Compound; Symmetry; Case; Functional; 50% quantile of the κL-weighted phonon frequency distribution for a 100 nm grain size [1/cm]; 90% quantile of the κL-weighted phonon frequency distribution for a 100 nm grain size [1/cm]
CsGdZnSe3; Cmcm; at 600 K; r²SCAN+rVV10; 43; 133